First-principles data

At the r2SCAN meta-GGA level, a Ga atom (with a share of the trapped electrons; neighbours O at 1.93, 1.94 and 2.00 Å; nearest metal In at 2.66 Å; 2.24 Å from the defect) at an O vacancy holding one H (charge -1; as H on metal; the missing O was bonded to 2 In and 1 Ga; nearest metals In at 2.0 Å, Ga at 2.2 Å, In at 2.3 Å, In at 3.4 Å and Ga at 3.6 Å) in amorphous multicomponent oxide with In, Ga and Zn cations in a mole ratio of 3:1:1 (remark: a learned potential made the glass; metals trap two of the electrons, and in HSE06 such forms are almost never as stable as charge +1) shows an excess s-electron population in the atomic sphere over that of the same atom in the absence of the defect of 0.07.
At the r2SCAN meta-GGA level, a Zn atom (with a share of the trapped electrons; neighbours O at 2.00, 2.03 and 2.03 Å; nearest metal Ga at 2.36 Å; 2.88 Å from the defect) at interstitial H (charge -1; as a hydroxyl; nearest metals Ga at 2.5 Å, Ga at 2.6 Å, Zn at 2.6 Å, Zn at 2.9 Å and Zn at 3.4 Å) in amorphous gallium zinc oxide with an atomic Ga:Zn ratio of 1:1 (remark: a learned potential made the glass; metals trap two of the electrons; includes a lasting rearrangement of the glass) shows an excess s-electron population in the atomic sphere over that of the same atom in the absence of the defect of 0.10.
According to r2SCAN meta-GGA, a Zn atom (with a share of the trapped electrons; neighbours O at 1.94, 2.04 and 2.08 Å; nearest metal Zn at 2.40 Å; 4.01 Å from the defect) at interstitial H (charge -1; as a hydroxyl; nearest metals Zn at 2.3 Å, Zn at 2.3 Å, Ga at 2.4 Å, Zn at 2.4 Å and Zn at 2.6 Å) in amorphous gallium zinc oxide with an atomic Ga:Zn ratio of 1:5 (remark: a learned potential made the glass; it may ionize in a larger cell; metals trap two of the electrons, and in HSE06 such forms are almost never as stable as charge +1) has an excess s-electron population in the atomic sphere over that of the same atom in the absence of the defect of 0.07.
According to r2SCAN meta-GGA, a Ga atom (with a share of the trapped electrons; neighbours O at 1.85 and 1.86 Å; nearest metal In at 2.76 Å; 2.73 Å from the defect) at an O vacancy (charge 0; the missing O was bonded to 1 In and 2 Zn; nearest metals Zn at 1.9 Å, Zn at 2.0 Å, Ga at 2.7 Å, In at 2.7 Å and Zn at 3.5 Å) in amorphous In-Ga-Zn oxide (In:Ga:Zn = 1:1:2) (remark: a learned potential made the glass) has an excess s-electron population in the atomic sphere over that of the same atom in the absence of the defect of 0.15.